DFT results

At the PET-MAD-S 1.6 (machine-learned potential) level, orthorhombic GeS2Sc2Te2 (Imm2) (+0.75% uniaxial strain along [010]) shows an atomic volume of 25.4 Å^3/atom.

According to SevenNet-0 (machine-learned potential), cubic BiLi3O4 (I-43m) (on the lattice of Li3NbO4) has a Voigt–Reuss–Hill shear modulus of 42.54 GPa, a Young's modulus E in the Hill approximation of 112.9 GPa, a C11 of 149.8 GPa, a C12 of 87.93 GPa, a C44 of 52.68 GPa and a Poisson's ratio (Voigt–Reuss–Hill average) of 0.327.

According to r²SCAN, hexagonal Al3IrTa2 (P6_3/mmc) has a formation energy of -0.66 eV per atom.

At the rev-vdW-DF2 level, rhombohedral MnTe2 (R-3m) (-2.4% biaxial strain in the (0001) plane, other dimensions held) shows a magnetization M of 0.87 Bohr magnetons per atom.